DFT results

amorphous In-Zn oxide (In:Zn = 2:1), In atom (bonded to 5 O; 3.84 Å from the defect) at an O vacancy holding one H (charge -1; as H on metal; the missing O was bonded to 3 In; nearest metals In at 1.8 Å, In at 2.0 Å, In at 3.0 Å, In at 3.5 Å and Zn at 3.5 Å) by HSE06 on r2SCAN geometries (remark: such values missed their lab check, which had only other elements; a learned potential made the glass; it may ionize in a larger cell; metals trap two of the electrons, and in HSE06 such forms are almost never as stable as charge +1; includes a lasting rearrangement of the glass) → ¹¹⁵In quadrupole coupling C_Q (eQV_zz/h) 85 MHz
amorphous In-Ga-Zn oxide (In:Ga:Zn = 3:1:1), In atom (bonded to 5 O; 3.93 Å from the defect) at an O vacancy (charge 0; the missing O was bonded to 1 In and 2 Ga; nearest metals In at 1.4 Å, Ga at 1.8 Å, Ga at 2.3 Å, In at 3.5 Å and In at 3.5 Å) by LAK on r2SCAN geometries (remark: such values missed their lab check, which had only other elements; a learned potential made the glass; it may ionize in a larger cell) → ¹¹⁵In quadrupole coupling C_Q (eQV_zz/h) 64 MHz
amorphous InZnO_x (In/Zn = 5/1), In atom (bonded to 5 O; 3.30 Å from the defect) at an O vacancy (charge +2; the missing O was bonded to 2 In and 1 Zn; nearest metals Zn at 2.3 Å, In at 2.5 Å, In at 2.9 Å, Zn at 3.2 Å and In at 3.2 Å) by LAK on r2SCAN geometries (remark: such values missed their lab check, which had only other elements; a learned potential made the glass) → ¹¹⁵In quadrupole coupling C_Q (eQV_zz/h) 124 MHz
non-crystalline In₂O₃, In atom (bonded to 6 O at 2.12 to 2.31 Å), quenched sample no. 7, free of defects by DFT (r2SCAN) (remark: such values missed their lab check, which had only other elements; a learned potential made the glass) → ¹¹⁵In quadrupole coupling C_Q (eQV_zz/h) 124 MHz, quadrupolar asymmetry parameter ηQ 0.69
amorphous multicomponent oxide with In, Ga and Zn cations in a mole ratio of 10:1:1, In atom (bonded to 5 O at 2.05 to 2.24 Å), quenched sample no. 7, free of defects by HSE06 on r2SCAN geometries (remark: such values missed their lab check, which had only other elements; a learned potential made the glass) → ¹¹⁵In quadrupole coupling C_Q (eQV_zz/h) -151 MHz
amorphous InGaO_x (In/Ga = 1/2), In atom (bonded to 4 O and 1 H; to 5 O without the defect; 2.12 Å from the defect) at an O vacancy with two H 3.5 and 4.1 Å away (charge 0; as two H on metals; the missing O was bonded to 1 In and 2 Ga; the metals nearest to the vacant site are Ga at 2.0 Å, In at 2.0 Å, Ga at 2.3 Å, In at 3.0 Å and In at 3.5 Å) by DFT (r2SCAN) (remark: such values missed their lab check, which had only other elements; a learned potential made the glass; the sign means little, as η is near 1) → ¹¹⁵In quadrupole coupling C_Q (eQV_zz/h) -231 MHz, quadrupolar asymmetry parameter ηQ 1
amorphous InGaO_x (In/Ga = 3/1), In atom (bonded to 6 O at 2.16 to 2.28 Å), quenched sample no. 5, free of defects by HSE06 on r2SCAN geometries (remark: such values missed their lab check, which had only other elements; a learned potential made the glass) → ¹¹⁵In quadrupole coupling C_Q (eQV_zz/h) 98 MHz
amorphous InGaO_x (In/Ga = 2/1), In atom (bonded to 5 O; to 6 O without the defect; 2.71 Å from the defect) at an O vacancy holding two H (charge +2; as one H on metal and a hydroxyl; the missing O was bonded to 2 In and 2 Ga; nearest metals Ga at 1.8 Å, Ga at 1.9 Å, In at 2.7 Å, In at 3.2 Å and Ga at 3.5 Å) by LAK on r2SCAN geometries (remark: such values missed their lab check, which had only other elements; a learned potential made the glass; includes a lasting rearrangement of the glass; the sign means little, as η is near 1) → ¹¹⁵In quadrupole coupling C_Q (eQV_zz/h) -197 MHz
amorphous multicomponent oxide with In, Ga and Zn cations in a mole ratio of 4:1:1, In atom (bonded to 4 O and 1 H; to 5 O without the defect; 2.12 Å from the defect) at an O vacancy holding one H (charge +1; as H on metal; the missing O was bonded to 3 In; nearest metals In at 2.1 Å, In at 2.2 Å, In at 2.2 Å, In at 3.0 Å and In at 3.5 Å) by DFT (r2SCAN) (remark: such values missed their lab check, which had only other elements; a learned potential made the glass) → ¹¹⁵In quadrupole coupling C_Q (eQV_zz/h) 395 MHz, quadrupolar asymmetry parameter ηQ 0.16
amorphous In-Ga-Zn oxide (In:Ga:Zn = 5:1:6), In atom (bonded to 5 O; 3.27 Å from the defect) at interstitial H (charge -1; as H on metal; nearest metals In at 1.8 Å, Ga at 2.2 Å, Zn at 2.6 Å, Zn at 2.7 Å and Ga at 2.9 Å) by DFT (r2SCAN) (remark: such values missed their lab check, which had only other elements; a learned potential made the glass; usually not the lowest form at this charge) → ¹¹⁵In quadrupole coupling C_Q (eQV_zz/h) 191 MHz, quadrupolar asymmetry parameter ηQ 0.61
amorphous In-Ga-Zn oxide (In:Ga:Zn = 5:1:3), In atom (bonded to 5 O; to 6 O without the defect; 2.17 Å from the defect) at an O vacancy (charge 0; the missing O was bonded to 3 In and 1 Zn; nearest metals Zn at 1.7 Å, In at 2.0 Å, In at 2.2 Å, In at 2.8 Å and Zn at 3.0 Å) by LAK on r2SCAN geometries (remark: such values missed their lab check, which had only other elements; a learned potential made the glass; it may ionize in a larger cell) → ¹¹⁵In quadrupole coupling C_Q (eQV_zz/h) 138 MHz
amorphous multicomponent oxide with In, Ga and Zn cations in a mole ratio of 2:3:1, In atom (bonded to 6 O; 2.48 Å from the defect) at interstitial H (charge +1; as a hydroxyl; nearest metals Ga at 2.4 Å, In at 2.5 Å, Ga at 2.5 Å, Ga at 2.8 Å and Ga at 3.0 Å) by DFT (r2SCAN) (remark: such values missed their lab check, which had only other elements; a learned potential made the glass; includes a lasting rearrangement of the glass) → ¹¹⁵In quadrupole coupling C_Q (eQV_zz/h) 204 MHz, quadrupolar asymmetry parameter ηQ 0.35
amorphous multicomponent oxide with In, Ga and Zn cations in a mole ratio of 2:1:1, In atom (bonded to 5 O at 2.07 to 2.22 Å), quenched sample no. 8, free of defects by DFT (r2SCAN) (remark: such values missed their lab check, which had only other elements; a learned potential made the glass) → ¹¹⁵In quadrupole coupling C_Q (eQV_zz/h) 169 MHz, quadrupolar asymmetry parameter ηQ 0.63
amorphous In-Ga-Zn oxide (In:Ga:Zn = 2:1:3), In atom (bonded to 6 O; 3.21 Å from the defect) at interstitial H (charge -1; as H on metal; nearest metals Zn at 1.7 Å, In at 1.8 Å, Zn at 2.7 Å, Zn at 2.8 Å and Zn at 3.0 Å) by HSE06 on r2SCAN geometries (remark: such values missed their lab check, which had only other elements; a learned potential made the glass; usually not the lowest form at this charge; includes a lasting rearrangement of the glass) → ¹¹⁵In quadrupole coupling C_Q (eQV_zz/h) 94 MHz
amorphous multicomponent oxide with In, Ga and Zn cations in a mole ratio of 3:1:2, In atom (bonded to 6 O; to 5 O without the defect; 3.85 Å from the defect) at an O vacancy with one H 4.0 Å away (charge -1; as H on metal; the missing O was bonded to 2 In and 2 Zn; the metals nearest to the vacant site are In at 1.3 Å, In at 1.7 Å, In at 2.8 Å, Zn at 3.8 Å and Ga at 3.8 Å) by HSE06 on r2SCAN geometries (remark: such values missed their lab check, which had only other elements; a learned potential made the glass; metals trap two of the electrons, and in HSE06 such forms are almost never as stable as charge +1) → ¹¹⁵In quadrupole coupling C_Q (eQV_zz/h) 191 MHz
amorphous InGaO_x (In/Ga = 1/1), In atom (neighbours O at 2.06, 2.10, 2.15, 2.17 and 2.29 Å; nearest metal Ga at 2.96 Å; 3.76 Å from the defect) at an O vacancy (charge +2; the missing O was bonded to 3 Ga; nearest metals Ga at 2.0 Å, Ga at 2.2 Å, Ga at 2.3 Å, Ga at 3.2 Å and In at 3.5 Å) by DFT (r2SCAN) (remark: such values missed their lab check, which had only other elements; a learned potential made the glass) → ¹¹⁵In quadrupole coupling C_Q (eQV_zz/h) 184 MHz, quadrupolar asymmetry parameter ηQ 0.88
non-crystalline InGaZnO₄, In atom (bonded to 4 O; to 6 O without the defect; 2.84 Å from the defect) at interstitial H (charge +1; as a hydroxyl; nearest metals Ga at 2.5 Å, Ga at 2.5 Å, In at 2.8 Å, In at 2.8 Å and Ga at 3.2 Å) by HSE06 on r2SCAN geometries (remark: such values missed their lab check, which had only other elements; a learned potential made the glass; includes a lasting rearrangement of the glass) → ¹¹⁵In quadrupole coupling C_Q (eQV_zz/h) -459 MHz
amorphous InZnO_x (In/Zn = 1/1), In atom (bonded to 4 O; to 5 O without the defect; 2.71 Å from the defect) at an O vacancy (charge +2; the missing O was bonded to 4 In; nearest metals In at 2.6 Å, In at 2.7 Å, In at 2.7 Å, In at 2.8 Å and Zn at 3.4 Å) by DFT (r2SCAN) (remark: such values missed their lab check, which had only other elements; a learned potential made the glass; includes a lasting rearrangement of the glass) → ¹¹⁵In quadrupole coupling C_Q (eQV_zz/h) -185 MHz, quadrupolar asymmetry parameter ηQ 0.30
amorphous InZnO_x (In/Zn = 1/2), In atom (bonded to 5 O; 3.33 Å from the defect) at an O vacancy (charge 0; the missing O was bonded to 2 In and 1 Zn; nearest metals Zn at 1.6 Å, In at 1.7 Å, In at 1.8 Å, In at 3.3 Å and Zn at 3.6 Å) by HSE06 on r2SCAN geometries (remark: such values missed their lab check, which had only other elements; a learned potential made the glass) → ¹¹⁵In quadrupole coupling C_Q (eQV_zz/h) 137 MHz
amorphous multicomponent oxide with In, Ga and Zn cations in a mole ratio of 1:3:2, In atom (with a share of the trapped electrons; neighbours O at 2.05, 2.19 and 2.27 Å; nearest metal In at 2.91 Å; 1.8 Å from the defect) at an O vacancy with one H 2.5 Å away (charge -1; as H on metal; the missing O was bonded to 2 In, 1 Ga and 1 Zn; the metals nearest to the vacant site are In at 1.8 Å, In at 1.9 Å, Ga at 2.3 Å, Zn at 2.5 Å and Zn at 3.7 Å) by DFT (r2SCAN) (remark: such values missed their lab check, which had only other elements; a learned potential made the glass; metals trap two of the electrons, and in HSE06 such forms are almost never as stable as charge +1) → ¹¹⁵In quadrupole coupling C_Q (eQV_zz/h) -364 MHz, quadrupolar asymmetry parameter ηQ 0.69
amorphous multicomponent oxide with In, Ga and Zn cations in a mole ratio of 2:1:2, In atom (bonded to 6 O; to 5 O without the defect; 2.81 Å from the defect) at an O vacancy holding two H (charge +2; as one H on metal and a hydroxyl; the missing O was bonded to 2 In and 1 Zn; nearest metals In at 1.8 Å, Zn at 2.5 Å, Zn at 2.7 Å, In at 2.8 Å and Zn at 3.2 Å) by HSE06 on r2SCAN geometries (remark: such values missed their lab check, which had only other elements; a learned potential made the glass; the structure isn't a minimum in HSE06; includes a lasting rearrangement of the glass) → ¹¹⁵In quadrupole coupling C_Q (eQV_zz/h) 335 MHz
amorphous multicomponent oxide with In, Ga and Zn cations in a mole ratio of 1:2:1, In atom (with a share of the trapped electrons; neighbours O at 2.06, 2.14, 2.26 and 2.35 Å; nearest metal Ga at 2.60 Å; 3.8 Å from the defect) at interstitial H (charge -1; as a hydroxyl; nearest metals Zn at 2.3 Å, Zn at 2.4 Å, Zn at 2.6 Å, Ga at 2.8 Å and Ga at 3.5 Å) by DFT (r2SCAN) (remark: such values missed their lab check, which had only other elements; a learned potential made the glass; metals trap two of the electrons, and in HSE06 such forms are almost never as stable as charge +1; includes a lasting rearrangement of the glass) → ¹¹⁵In quadrupole coupling C_Q (eQV_zz/h) -364 MHz, quadrupolar asymmetry parameter ηQ 0.61
amorphous multicomponent oxide with In, Ga and Zn cations in a mole ratio of 1:4:1, In atom (with a share of the trapped electrons; neighbours O at 2.07, 2.10, 2.11 and 2.21 Å; nearest metal Ga at 2.61 Å; 4.79 Å from the defect) at interstitial H (charge -1; as a hydroxyl; nearest metals Ga at 2.5 Å, Ga at 2.6 Å, In at 2.8 Å, Ga at 2.8 Å and Ga at 3.6 Å) by LAK on r2SCAN geometries (remark: such values missed their lab check, which had only other elements; a learned potential made the glass; metals trap two of the electrons, and in HSE06 such forms are almost never as stable as charge +1) → ¹¹⁵In quadrupole coupling C_Q (eQV_zz/h) 257 MHz, quadrupolar asymmetry parameter ηQ 0.54
amorphous InGaO_x (In/Ga = 1/5), In atom (bonded to 5 O; 3.52 Å from the defect) at interstitial H (charge -1; as H on metal; nearest metals Ga at 1.5 Å, Ga at 2.7 Å, Ga at 2.9 Å, In at 3.2 Å and Ga at 3.3 Å) by LAK on r2SCAN geometries (remark: such values missed their lab check, which had only other elements; a learned potential made the glass; usually not the lowest form at this charge; includes a lasting rearrangement of the glass) → ¹¹⁵In quadrupole coupling C_Q (eQV_zz/h) -237 MHz
amorphous multicomponent oxide with In, Ga and Zn cations in a mole ratio of 3:2:1, In atom (bonded to 6 O at 2.15 to 2.32 Å), quenched sample no. 3, free of defects by HSE06 on r2SCAN geometries (remark: such values missed their lab check, which had only other elements; a learned potential made the glass) → ¹¹⁵In quadrupole coupling C_Q (eQV_zz/h) 122 MHz
amorphous multicomponent oxide with In, Ga and Zn cations in a mole ratio of 1:1:4, In atom (bonded to 5 O at 2.05 to 2.26 Å), quenched sample no. 5, free of defects by DFT (r2SCAN) (remark: such values missed their lab check, which had only other elements; a learned potential made the glass; the sign means little, as η is near 1) → ¹¹⁵In quadrupole coupling C_Q (eQV_zz/h) -138 MHz, quadrupolar asymmetry parameter ηQ 0.94